At the RPBE level, an O dangling bond (backed by one Si) near the interface of SiO2 on Si(110) (5.7 Å into the amorphous SiO2 from interface 1, total charge 0, reaction: O-H + H′2 → O-H′ + HH′) (remark: one path at one site in one model; the same calculation in HSE06 missed its lab check) shows a ΔEIS relative to a lone neutral passivated DB and H2 gas of 0.28 eV, an energy at the top of the reaction barrier, taking the isolated uncharged passivated site plus H2 in vacuum as zero of 2.94 eV and a product-state energy referenced to the isolated neutral passivated defect and gaseous H2 of 0.28 eV.